DFT results

1. amorphous B44Ca30Al26 oxide: r²SCAN with HSE06's shift (remark: a learned potential made the glass) calculated Tauc bandgap E$_{g}$ 6.56 eV, refractive index at 633 nm 1.625
2. a-Sn$_{0.52}$Zn$_{0.48}$O$_{1.52}$: DFT-r2SCAN (remark: a learned potential made the glass) static dielectric constant 14.0
3. a-ZrLaO$_{x}$N$_{y}$ (Zr:La = 84:16, O:N = 78:22): r²SCAN with HSE06's shift (remark: a learned potential made the glass) calculated Tauc bandgap E$_{g}$ 3.61 eV, refractive index at 633 nm 2.339
4. a-La$_{0.71}$Hf$_{0.29}$O$_{1.645}$: r²SCAN with HSE06's shift (remark: a learned potential made the glass) calculated Tauc bandgap E$_{g}$ 5.19 eV, refractive index at 633 nm 2.065
5. a-Mg$_{0.47}$Al$_{0.34}$Hf$_{0.19}$O$_{1.36}$: DFT-r2SCAN (remark: a learned potential made the glass) static dielectric constant 11.4
6. a-Ge$_{0.21}$Si$_{0.21}$Te$_{0.27}$Se$_{0.31}$: DFT-r2SCAN (remark: a learned potential made the glass) static dielectric constant 11.6
7. a-Ca$_{0.36}$B$_{0.35}$Al$_{0.29}$O$_{1.32}$: r²SCAN with HSE06's shift (remark: a learned potential made the glass) calculated Tauc bandgap E$_{g}$ 6.08 eV, refractive index at 633 nm 1.647
8. a-Sn$_{0.52}$In$_{0.48}$O$_{1.76}$: DFT-r2SCAN (remark: a learned potential made the glass) static dielectric constant 14.7
9. amorphous Ge28Ga8Se64: r²SCAN with HSE06's shift (remark: a learned potential made the glass) refractive index at 1550 nm 2.517
10. a-Al$_{0.54}$Ta$_{0.37}$Si$_{0.09}$O$_{1.915}$: DFT-r2SCAN (remark: a learned potential made the glass) formation energy -3.028 eV atom⁻¹
11. a-Al$_{0.51}$Hf$_{0.33}$Ti$_{0.16}$O$_{1.745}$: r²SCAN with HSE06's shift (remark: a learned potential made the glass) calculated Tauc bandgap E$_{g}$ 4.36 eV, refractive index at 633 nm 1.970
12. a-Ge$_{0.22}$As$_{0.13}$Se$_{0.55}$S$_{0.1}$: r²SCAN with HSE06's shift (remark: a learned potential made the glass; this method failed a lab check: Tauc gap, between like materials) calculated Tauc bandgap E$_{g}$ 1.72 eV
13. a-Si$_{0.56}$La$_{0.32}$Zn$_{0.12}$O$_{1.72}$: r²SCAN+rVV10 (remark: a learned potential made the glass) ρ 4.164 g/cm^3, modulus of elasticity in tension 73.7 GPa, average number of nearest neighbors per cation 5.01, avg. bond length 2.064 Å, formation energy -3.14 eV atom⁻¹
14. a-C-Si (10 at.% Si, balance C, density 3.299 g/cm³): r²SCAN+rVV10 (remark: a learned potential made the glass) modulus of elasticity in tension 645 GPa, mean coordination number (MCN) 3.91, avg. bond length 1.616 Å, formation energy 0.605 eV atom⁻¹, pressure 13 GPa
15. a-Sn$_{0.39}$Ga$_{0.3}$In$_{0.26}$Si$_{0.05}$O$_{1.72}$: r²SCAN with HSE06's shift (remark: a learned potential made the glass) calculated Tauc bandgap E$_{g}$ 2.53 eV, refractive index at 633 nm 2.012
16. amorphous Hf54Si33Al13 oxynitride with 17% N: r²SCAN+rVV10 (remark: a learned potential made the glass) ρ 6.596 g/cm^3, modulus of elasticity in tension 132 GPa, average number of nearest neighbors per cation 5.21, avg. bond length 1.967 Å, formation energy -3.02 eV atom⁻¹
17. amorphous Fe$_{0.74}$P$_{0.18}$C$_{0.08}$ alloy: DFT-r2SCAN (remark: a learned potential made the glass) ρ 7.017 g/cm^3, mean coordination number (MCN) 11.8, avg. bond length 2.521 Å, formation energy -0.0120 eV atom⁻¹
18. amorphous Ti38Al30Si17Nb15 oxide: r²SCAN with HSE06's shift (remark: a learned potential made the glass) calculated Tauc bandgap E$_{g}$ 4.30 eV, refractive index at 633 nm 2.009
19. a-In$_{0.42}$Si$_{0.29}$Zn$_{0.29}$O$_{1.5}$: r²SCAN+rVV10 (remark: a learned potential made the glass) ρ 5.121 g/cm^3, modulus of elasticity in tension 91.5 GPa, average number of nearest neighbors per cation 4.71, avg. bond length 1.980 Å, formation energy -2.14 eV atom⁻¹
20. a-Ge$_{0.23}$Se$_{0.46}$S$_{0.31}$: r²SCAN+rVV10 (remark: a learned potential made the glass) ρ 3.512 g/cm^3, modulus of elasticity in tension 12.1 GPa, mean coordination number (MCN) 2.46, avg. bond length 2.301 Å, formation energy -0.149 eV atom⁻¹
21. amorphous Al60Y33Si7 oxide: r²SCAN+rVV10 (remark: a learned potential made the glass) ρ 3.850 g/cm^3, modulus of elasticity in tension 128 GPa, average number of nearest neighbors per cation 5.12, avg. bond length 1.997 Å, formation energy -3.43 eV atom⁻¹
22. amorphous As27Si13Ge5Te28.6Se26.4: r²SCAN+D3 (remark: a learned potential made the glass) formation energy -0.0606 eV atom⁻¹
23. a-LaYAlO$_{x}$N$_{y}$ (La:Y:Al = 54:24:22, O:N = 52:48): r²SCAN+rVV10 (remark: a learned potential made the glass) ρ 5.487 g/cm^3, modulus of elasticity in tension 81.6 GPa, average number of nearest neighbors per cation 5.31, avg. bond length 2.347 Å, formation energy -2.51 eV atom⁻¹
24. a-Al$_{0.34}$Hf$_{0.33}$Ti$_{0.33}$O$_{1.83}$: r²SCAN with HSE06's shift (remark: a learned potential made the glass) calculated Tauc bandgap E$_{g}$ 4.22 eV, refractive index at 633 nm 2.076
25. amorphous Si67B33 oxide: DFT-r2SCAN (remark: a learned potential made the glass) static dielectric constant 3.59
26. a-Sb$_{0.05}$Te$_{0.69}$Se$_{0.26}$: r²SCAN with HSE06's shift (remark: a learned potential made the glass) refractive index at 1550 nm 4.535
27. a-Ge$_{0.47}$Si$_{0.2}$Te$_{0.07}$S$_{0.26}$: r²SCAN with HSE06's shift (remark: a learned potential made the glass; this method failed a lab check: Tauc gap, between like materials) calculated Tauc bandgap E$_{g}$ 0.712 eV
28. a-Ge$_{0.19}$Se$_{0.72}$S$_{0.09}$: DFT-r2SCAN (remark: a learned potential made the glass) static dielectric constant 7.34
29. a-In$_{0.07}$As$_{0.23}$S$_{0.7}$: r²SCAN+rVV10 (remark: a learned potential made the glass) ρ 2.993 g/cm^3, modulus of elasticity in tension 15.1 GPa, mean coordination number (MCN) 2.54, avg. bond length 2.319 Å, formation energy -0.110 eV atom⁻¹
30. a-As$_{0.08}$Sb$_{0.13}$Te$_{0.79}$: r²SCAN with HSE06's shift (remark: a learned potential made the glass) refractive index at 1550 nm 4.917
31. a-In$_{0.15}$As$_{0.27}$S$_{0.58}$: r²SCAN+rVV10 (remark: a learned potential made the glass) ρ 3.685 g/cm^3, modulus of elasticity in tension 23.2 GPa, mean coordination number (MCN) 2.98, avg. bond length 2.441 Å, formation energy -0.272 eV atom⁻¹
32. amorphous In66Ga12Zn12Sn10 oxide: r²SCAN+rVV10 (remark: a learned potential made the glass) ρ 6.578 g/cm^3, modulus of elasticity in tension 114 GPa, average number of nearest neighbors per cation 5.40, avg. bond length 2.102 Å, formation energy -1.79 eV atom⁻¹